Computed values

Formula, Symmetry, Case, Theory, Remark, Result
α-quartz SiO2, P3_221, "oxygen monovacancy neighboring an oxygen monovacancy (V_O–V_O), charge +1, spin 1/2, about C1 symmetry, nucleus: O with 2 Si at 1.61 to 1.64 Å, 1.64 Å from the atom with the most spin, the higher in isotropic coupling's size of 2 such", HSE06, this charge is never the stable one, ¹⁷O principal hyperfine coupling constant (smallest in magnitude) -46.2 MHz; intermediate-magnitude principal value of the ¹⁷O hyperfine tensor -47.8 MHz; oxygen-17 hyperfine interaction tensor eigenvalue farthest from zero -69.2 MHz; core correction A_1c to the ¹⁷O Fermi-contact hyperfine coupling 4.77 MHz
amorphous InGaZnO4, -, "O atom (bonded to 2 In, 1 Ga and 1 Zn; 3.17 Å from the defect) at an O vacancy holding one H (charge -1; as H on metal; the missing O was bonded to 1 In, 1 Ga and 1 Zn; nearest metals In at 1.9 Å, Ga at 2.1 Å, Zn at 2.1 Å, Ga at 2.8 Å and Ga at 3.2 Å)", r2SCAN, "such values missed their lab check; a learned potential made the glass; it may ionize in a larger cell; metals trap two of the electrons, and in HSE06 such forms are almost never as stable as charge +1", C_Q (e²qQ/h) of ¹⁷O -2.02 MHz; quadrupolar asymmetry 0.85